Computed values

When AlFeCo$_{2}$ in P4/mmm, tetragonal is calculated with PET-OMat-S (machine-learned potential) (remark: without LO-TO splitting), the highest zone-center phonon frequency is 363 cm⁻¹. We ran DFT-r2SCAN on Ga$_{2}$InPAs$_{2}$ in Cm, monoclinic and found that its lattice constant a is 13.46 Å, its lattice constant b is 4.043 Å, its lattice constant c is 5.756 Å, its density is 5.097 g/cm³, its mean distance to the nearest neighbour is 2.433 Å and its β of the conventional cell is 115.2 °. We ran HSEsol on Sn$_{2}$AlCuO$_{6}$ in R3, rhombohedral (16 GPa) (remark: doubtful) and found that its calculated smallest direct gap is 1.518 eV. We ran r2SCAN+rVV10 on CrSeTe in P3m1, trigonal and found that its volume is 23.3 Å³ per atom. When zincblende ZnSe (uniaxially strained by +4.5% along [110]) is calculated with DFT-HSE06, the calculated smallest direct gap is 2.232 eV. Experimentally, ZnSe (F-43m) has a band gap of 2.7 eV (p-type). When ordered Ga$_{0.5}$Al$_{0.5}$BSb$_{2}$ in Pmm2, orthorhombic (+1% isotropic strain within the (001) plane) is calculated with DFT-r2SCAN (remark: without LO-TO splitting), the highest zone-center phonon frequency is 512 cm⁻¹. We ran HISS on CoFeB$_{2}$ in Imm2, orthorhombic (using the FeRuB$_{2}$ cell parameters) and found that its calculated band gap is 0.00 eV. When CaLu2Ru in P4/mmm is calculated with DFT-PBEsol, the bulk modulus is 53 GPa.